1. gas-phase dissociative electron attachment e⁻ + CoCp(CO)(CNMe) → CoCp(CO) + CNMe⁻ (as loosely held pieces), CNMe: methyl isocyanide: r2SCAN-D4//ωB97X-D3(BJ) (remark: not checked against measurements; the double hybrid and the other functionals disagree) thermodynamic threshold energy at 0 K 1.98 eV
2. gas-phase dissociative ionization e⁻ + Sc(allyl)3 → Sc(allyl)2⁺ + allyl + 2 e⁻: r2SCAN-D4//ωB97X-D3(BJ) (remark: not checked against measurements) thermodynamic threshold energy at 0 K 8.09 eV
3. gas-phase dissociative electron attachment e⁻ + GaMe3(thf) → GaMe2(thf)⁻ (as loosely held pieces) + CH3, thf: tetrahydrofuran: B2GP-PLYP-D3(BJ)//ωB97X-D3(BJ) (remark: not checked against measurements) thermodynamic threshold energy at 0 K 2.66 eV
4. gas-phase ion-pair formation e⁻ + Zr(OMe)4(NCMe) → Zr(OMe)3(NCMe)⁺ + OCH3⁻ + e⁻, NCMe: acetonitrile: B2GP-PLYP-D3(BJ)//ωB97X-D3(BJ) (remark: not checked against measurements) thermodynamic threshold energy at 0 K 7.24 eV